| formula | symmetry | theory | remark | mixing enthalpy with respect to P312 BaIrPtO6 and P312 BaIrPtS6 [meV/atom] |
|---|---|---|---|---|
| BaIrPtS4O2 | C2 | DFT (LDA) | doubtful: it includes the strain energy of another functional's geometry | -35.05 |